amorphous oxide with a metal composition of In:Ga:Zn = 2:1:2, Zn atom (with a share of the trapped electrons; neighbours O at 1.98 and 2.07 Å; nearest metal Zn at 2.41 Å; 2.55 Å from the defect) at an O vacancy holding one H (charge -1; as H on metal; the missing O was bonded to 2 In and 2 Zn; nearest metals In at 2.2 Å, In at 2.2 Å, Zn at 2.5 Å, Zn at 2.9 Å and Zn at 3.0 Å) by HSE06 ΔSCF on r2SCAN geometries (remark: not checked against measurements; a learned potential made the glass; it may ionize in a larger cell; metals trap two of the electrons, and in HSE06 such forms are almost never as stable as charge +1; includes a lasting rearrangement of the glass; without the cell's charged background, about 0.2 eV higher per unit of positive charge) → Zn 2p binding energy relative to the average for zinc in the defect-free film 0.14 eV